According to PBEsol+D3, tetragonal LaAg₂Pb₂ (#139) (remark: doubtful: it includes the strain energy of another functional's geometry) has an E_form of -0.29 eV per atom.

At the SevenNet-l3i5 (machine-learned potential) level, monoclinic POFCl₂ (#14) (remark: doubtful: it includes the strain energy of another functional's geometry) shows an E_form of -1.55 eV per atom.

According to r²SCAN+rVV10, tetragonal CdFeRh₄Al₂ (#123) has an E_form of -0.66 eV per atom.

At the r²SCAN+rVV10 level, Mo4Rh8Co3Ir (Cm) (remark: doubtful: it includes the strain energy of another functional's geometry) shows an E_form of -0.18 eV per atom.

According to HSE, monoclinic Rb₂LiI₃Br₆ (#12) has an E_form of -0.96 eV per atom.

At the GGA-PBEsol level, tetragonal AgFeS₂ (#82) shows an E_form of -0.27 eV per atom.

At the r²SCAN level, monoclinic Ni₄Cu₃In₃ (#10) shows an E_form of 0.05 eV per atom.

According to PET-OMat-S (machine-learned potential), tetragonal Fe₄Pd₄Ni₅ (#87) has an E_form of -0.05 eV per atom.

According to LDA, tetragonal YMn₂C₂ (#139) (FM ordering) (remark: doubtful: it includes the strain energy of another functional's geometry) has an E_form of -0.31 eV per atom.

At the SG4 level, monoclinic Ca₃Al₂In₄ (#12) (remark: doubtful: it includes the strain energy of another functional's geometry) shows an E_form of -0.35 eV per atom.

According to PET-OMat-S (machine-learned potential), Ir12Co2Ru (I4/m) has an E_form of -0.01 eV per atom.

At the PET-MAD-S 1.6 (machine-learned potential) level, orthorhombic ScAgHfSe₄ (#74) shows an E_form of -1.39 eV per atom.

According to MACE-MPA-0 (machine-learned potential), tetragonal Co₇Pb (#139) has an E_form of 0.23 eV per atom.

At the r²SCAN level, cubic NaAg₂AlF₆ (#225) shows an E_form of -2.65 eV per atom.

According to r²SCAN+rVV10+SOC, trigonal TiNb₃C₂P₂ (#156) has an E_form of -1.02 eV per atom.

According to vdW-DF2, triclinic Ba₂Sr₂SnS₅ (#1) (P1 site ordering, fraction of unlike pairs = 56%) (remark: doubtful: it includes the strain energy of another functional's geometry) has an E_form of -2.02 eV per atom.

According to revTPSS, orthorhombic TaGe (#71) (remark: doubtful: it includes the strain energy of another functional's geometry) has an E_form of -0.33 eV per atom.

At the SOGGA11 level, tetragonal K₂MnF₅ (#123) (remark: not the ground state; doubtful: it includes the strain energy of another functional's geometry) shows an E_form of -2.40 eV per atom.

At the SCAN+rVV10 level, tetragonal CuGaSeS (#81) (remark: doubtful: it includes the strain energy of another functional's geometry) shows an E_form of -0.60 eV per atom.

According to rVV10, C12H10I2ZnN2O4 (P-1) (remark: doubtful: the cell isn't fully relaxed) has an E_form of -0.42 eV per atom.

According to r²SCAN-L, hexagonal Rh₅Pt (#189) has an E_form of 0.04 eV per atom.

At the optB86b-vdW level, monoclinic PdTa₂Te₅Se (#8) (remark: doubtful: it includes the strain energy of another functional's geometry) shows an E_form of -0.37 eV per atom.

At the rVV10 level, monoclinic SnWS₂Se₂ (#12) shows an E_form of -0.37 eV per atom.

According to HSE, tetragonal La₂Y₂In₂O (#139) has an E_form of -1.31 eV per atom.

According to SevenNet-l3i5+D3(BJ) (machine-learned potential), tetragonal In₄GaSb₅ (#82) has an E_form of -0.05 eV per atom.

According to r²SCAN+D3(BJ), trigonal Ca₂PbBr₆ (#162) has an E_form of -2.08 eV per atom.

At the r²SCAN+rVV10 level, monoclinic MoMnSe₄ (#12) (remark: doubtful: it includes the strain energy of another functional's geometry) shows an E_form of -0.51 eV per atom.

At the PET-OMat-S (machine-learned potential) level, Hf3CoBi (P21/m) shows an E_form of -0.25 eV per atom.

According to LDA, trigonal Al₃B₃N₄P₂ (#156) (remark: doubtful: it includes the strain energy of another functional's geometry) has an E_form of -0.91 eV per atom.

At the LAK level, NiInSn (F-43m) shows an E_form of -0.10 eV per atom.

According to GGA-PBEsol, Mn3CoPtNi7 (Pmm2) has an E_form of -0.09 eV per atom.

According to HSE, hexagonal MnCoGe (#194) (remark: doubtful: it includes the strain energy of another functional's geometry) has an E_form of -0.06 eV per atom.